1. a-Co0.50Si0.50/Si (contact sample 2, dopant: Sb_Si, plane 3, site 3, NN: 4 Si): r2SCAN volume expansion caused by the dopant 8.10 Å^3, residual ΔE after dopant removal 8e-05 eV, unrecovered volume change after removing the dopant (magnitude) 0.022 Å^3
2. C hop NH (O site) → Si⁴⁺ → O at SiO2/Si(001) (model A, around site 5, Si-O-Si = 131° and 146°): PET-MAD (a learned potential) total-energy change for the migration step 0.670 eV, diffusion barrier 1.43 eV
3. insertion of AlBr into the H3Si–SiH2OH bond: OrbMol (a learned potential, on PBE0 structures) ΔEr -54.92 kJ/mol, triplet energy of the inserting species relative to its singlet 117.28 kJ/mol
4. substitutional Al on Si site 4 (1 Ti and 4 Si neighbors) in layer 3 of the a-Ti0.50Si0.50/Si interface (sample 1): r²SCAN (VASP, relaxed) segregation energy relative to the bulk -1.25 eV, electron barrier height shift 0.325 eV, volume expansion caused by the dopant 2.62 Å^3